Simulation summary

Within vdW-DF-cx, Zn₃Al [Cmmm, No. 65] is found to have a mean Fermi velocity of 13.71 10⁵ m/s.
Sc2TeS [R3m] (+2% biaxial strain in the (11-20) plane) was studied in DFT (r2SCAN), where its mean Fermi velocity equals 2.653 10⁵ m/s, its energy relative to the unstrained cell equals 9.275 meV/atom and its mean in-plane stress, positive in tension equals 3.418 GPa.
AuZn₂Ga [P4/mmm, No. 123] was studied in vdW-DF3-opt1 (remark: doubtful), where its mean Fermi velocity equals 9.679 10⁵ m/s.
Within DFT-LDA, CV2 [P-3m1] (remark: doubtful) is found to have a mean Fermi velocity of 2.058 10⁵ m/s.
Within TPSS, Ca2NiPd [Fm-3m] (on the lattice of Ca2PtPd) (remark: doubtful) is found to have a mean Fermi velocity of 4.262 10⁵ m/s and a largest spin moment on one atom of 0.001 μB.
Within r2SCAN+D3(BJ), MgCd₃ [I4/mmm, No. 139] (remark: doubtful) is found to have a mean Fermi velocity of 12.01 10⁵ m/s.
NbVPd₂ [P4/mmm, No. 123] was studied in rMS-RPBEl (remark: doubtful), where its mean Fermi velocity equals 4.043 10⁵ m/s.
Ca₂PdRh [Fm-3m, No. 225] was studied in OFR2 (remark: doubtful), where its mean Fermi velocity equals 7.280 10⁵ m/s.
YPd [Cmcm, No. 63] was studied in DFT (PBEsol) (remark: doubtful), where its mean Fermi velocity equals 4.603 10⁵ m/s.
L12 NiAu₃ was studied in vdW-DF-C09 (remark: doubtful), where its mean Fermi velocity equals 4.411 10⁵ m/s.
Pd2CuIn [P4/mmm] (on the lattice of Ag2CuIn) was studied in DFT (r2SCAN) (remark: doubtful), where its mean Fermi velocity equals 4.843 10⁵ m/s.
Within hybrid DFT (HSE06), CdNbPt2 [P4/mmm] (remark: doubtful) is found to have a mean Fermi velocity of 8.055 10⁵ m/s.
Within rSCAN, Ti₃Si [Pm-3m, No. 221] (remark: doubtful) is found to have a mean Fermi velocity of 2.221 10⁵ m/s.
Within HISS, MgScPtRh [F-43m] is found to have a mean Fermi velocity of 4.361 10⁵ m/s, a shear modulus (Hill average) of 49.77 GPa, a Young's modulus (Hill average) of 134.2 GPa, an elastic constant C11 of 180.0 GPa, an elastic constant C12 of 131.2 GPa and an elastic constant C44 of 79.95 GPa.
Within hybrid DFT (HSE06), CaSn₂Sb [P4/mmm, No. 123] (-3% biaxial strain in the (001) plane) (remark: doubtful) is found to have a mean Fermi velocity of 8.289 10⁵ m/s and an energy relative to the unstrained cell of 12.91 meV/atom.
Within AM05, NiAs-type NiS (remark: doubtful) is found to have a mean Fermi velocity of 3.540 10⁵ m/s.
Within HSE06+D3(BJ), 1T-PtTe₂ (remark: doubtful) is found to have a mean Fermi velocity of 6.013 10⁵ m/s.
Within HSEsol, HfTaInAl [P4mm, No. 99] (remark: doubtful) is found to have a mean Fermi velocity of 5.274 10⁵ m/s.
Within DFT (r2SCAN), B2 MnPd [Pm-3m, No. 221] (+1.8% shear strain between [110] and [001]) (remark: not the ground state; doubtful) is found to have a mean Fermi velocity of 5.474 10⁵ m/s.
Within DFT (PBEsol), Mg₂PdNi [P4/mmm, No. 123] (remark: doubtful) is found to have a mean Fermi velocity of 6.224 10⁵ m/s.
MgZr₂Ti [P4/mmm, No. 123] was studied in TPSS (remark: doubtful), where its mean Fermi velocity equals 2.628 10⁵ m/s.
Within DFT (PBEsol), B2 FeSi (-2% biaxial strain in the (110) plane) is found to have a mean Fermi velocity of 1.703 10⁵ m/s, an energy relative to the unstrained cell of 12.13 meV/atom and a mean in-plane stress, positive in tension of -10.12 GPa.
Within HSE12s, ZrPdAuSn [F-43m, No. 216] (on the lattice of ZrPdCuSn) (remark: doubtful) is found to have a mean Fermi velocity of 8.222 10⁵ m/s.
Ta3Ga [P4/mmm] was studied in WC (remark: doubtful), where its mean Fermi velocity equals 4.122 10⁵ m/s.